{"compound": "LiPF6", "space_group": "R-3", "method": "r²SCAN", "shortest P–F distance [Å]": 1.61, "shortest Li–F distance [Å]": 2.02}
{"compound": "MoO3", "space_group": "Pnma", "method": "r²SCAN", "shortest Mo–O distance [Å]": 1.73}
{"compound": "BaGaAsO", "space_group": "P63mc", "method": "r²SCAN", "shortest Ga–O distance [Å]": 1.85, "shortest Ga–As distance [Å]": 2.54, "shortest Ba–O distance [Å]": 2.56}
{"compound": "NiAsO4", "space_group": "I4_1md", "method": "r²SCAN+U", "shortest As–O distance [Å]": 1.78, "shortest Ni–O distance [Å]": 1.87}
{"compound": "Sc5GeS5", "space_group": "C2/m", "method": "r²SCAN", "shortest Sc–S distance [Å]": 2.56, "shortest Sc–Ge distance [Å]": 2.63}
{"compound": "CuGaCl4 (copper gallium chloride)", "space_group": "P-42c", "method": "r²SCAN", "shortest Ga–Cl distance [Å]": 2.20, "shortest Cu–Cl distance [Å]": 2.32}
{"compound": "Bi2HoO4Br", "space_group": "P4/mmm", "method": "r²SCAN", "shortest Bi–O distance [Å]": 2.23, "shortest Ho–O distance [Å]": 2.37, "shortest Bi–Br distance [Å]": 3.48}
{"compound": "low kalsilite (AlKSiO4)", "method": "r²SCAN", "shortest Si–O distance [Å]": 1.62, "shortest Al–O distance [Å]": 1.74, "shortest K–O distance [Å]": 2.93}
{"compound": "intermetallic ScPdZn", "space_group": "Cmcm", "method": "r²SCAN", "nearest-neighbour Zn–Zn distance [Å]": 2.63, "shortest Pd–Zn distance [Å]": 2.65, "shortest Sc–Pd distance [Å]": 2.77}
{"compound": "Ga4BiAs3 (gallium bismuth arsenide)", "space_group": "P-43m", "method": "r²SCAN+rVV10", "shortest Ga–As distance [Å]": 2.48, "shortest Ga–Bi distance [Å]": 2.63}
{"compound": "KSbB2O6", "space_group": "Cc", "method": "r²SCAN", "shortest B–O distance [Å]": 1.35, "shortest Sb–O distance [Å]": 1.95, "shortest K–O distance [Å]": 2.69}
{"compound": "Rb5NpO5", "space_group": "C2/m", "method": "r²SCAN+rVV10", "shortest Np–O distance [Å]": 2.01, "shortest Rb–O distance [Å]": 2.77}
{"compound": "SmMnO3", "space_group": "Pnma", "method": "r²SCAN+U", "shortest Mn–O distance [Å]": 1.92, "shortest Sm–O distance [Å]": 2.32}
{"compound": "Mg6ZrO8", "space_group": "Fm-3m", "method": "r²SCAN", "shortest Zr–O distance [Å]": 2.06, "shortest Mg–O distance [Å]": 2.14}
{"compound": "KLaO2", "space_group": "R-3m", "method": "r²SCAN", "shortest La–O distance [Å]": 2.46, "shortest K–O distance [Å]": 2.87}
{"compound": "Ba2SiP2", "space_group": "P2_1/c", "method": "r²SCAN+rVV10", "shortest Si–P distance [Å]": 2.20, "shortest Ba–P distance [Å]": 3.21}
{"compound": "BaNd2ZnS5 (barium neodymium zinc sulfide)", "space_group": "I4/mcm", "method": "r²SCAN", "shortest Zn–S distance [Å]": 2.29, "shortest Nd–S distance [Å]": 2.80, "shortest Ba–S distance [Å]": 3.40}
{"compound": "LaMgCuP2", "space_group": "P3m1", "method": "r²SCAN", "shortest Mg–P distance [Å]": 2.47, "shortest Cu–P distance [Å]": 2.49, "shortest La–P distance [Å]": 2.92}
{"compound": "ScO2 (scandium oxide)", "space_group": "C2/m", "method": "r²SCAN", "nearest-neighbour O–O distance [Å]": 1.45, "shortest Sc–O distance [Å]": 2.11}
{"compound": "kiddcreekite (WSnCu6S8)", "method": "r²SCAN", "shortest W–S distance [Å]": 2.26, "shortest Cu–S distance [Å]": 2.30, "shortest Sn–S distance [Å]": 2.44}
{"compound": "Bi3CuO6 (bismuth copper oxide)", "space_group": "Cmc2_1", "method": "r²SCAN", "shortest Cu–O distance [Å]": 1.86, "shortest Bi–O distance [Å]": 2.16}
{"compound": "CdInSbS", "space_group": "R3m", "method": "r²SCAN+rVV10", "shortest In–S distance [Å]": 2.53, "shortest Cd–S distance [Å]": 2.66, "shortest In–Sb distance [Å]": 2.75}
{"compound": "Gd2Ge2O7", "space_group": "P1", "method": "r²SCAN", "shortest Ge–O distance [Å]": 1.71, "shortest Gd–O distance [Å]": 2.26}
{"compound": "Ba3V2S7 (barium vanadium sulfide)", "space_group": "P6_3", "method": "r²SCAN+rVV10", "shortest V–S distance [Å]": 2.13, "shortest Ba–S distance [Å]": 3.08}
{"compound": "VB2F8", "space_group": "C2/m", "method": "r²SCAN+U+rVV10", "shortest B–F distance [Å]": 1.35, "shortest V–F distance [Å]": 2.08}
{"compound": "BaCeO3 (barium cerium oxide)", "space_group": "Imma", "method": "r²SCAN", "shortest Ce–O distance [Å]": 2.25, "shortest Ba–O distance [Å]": 2.68}
{"compound": "AgTe3 (silver telluride)", "space_group": "Im-3m", "method": "r²SCAN+rVV10", "shortest Ag–Te distance [Å]": 3.04}
{"compound": "Y2MnFeO6 (yttrium manganese iron oxide)", "space_group": "P2_1/c", "method": "r²SCAN+U", "shortest Mn–O distance [Å]": 1.92, "shortest Fe–O distance [Å]": 1.95, "shortest Y–O distance [Å]": 2.25}
{"compound": "Tb3InN (terbium indium nitride)", "space_group": "Pm-3m", "method": "r²SCAN", "shortest Tb–N distance [Å]": 2.41, "shortest Tb–In distance [Å]": 3.41}
{"compound": "Sr2Mn2SnO8 (strontium manganese tin oxide)", "space_group": "C2/m", "method": "r²SCAN+U", "shortest Mn–O distance [Å]": 1.87, "shortest Sn–O distance [Å]": 2.06, "shortest Sr–O distance [Å]": 2.40}
{"compound": "Mg4MnTe4Se", "space_group": "I-4", "method": "r²SCAN+rVV10", "shortest Mg–Se distance [Å]": 2.58, "shortest Mn–Te distance [Å]": 2.73}
{"compound": "Au2BaGeSe3S", "space_group": "P1", "method": "r²SCAN+rVV10", "shortest Ge–S distance [Å]": 2.25, "shortest Au–S distance [Å]": 2.33, "shortest Ge–Se distance [Å]": 2.38, "shortest Au–Se distance [Å]": 2.44, "shortest Ba–S distance [Å]": 3.32}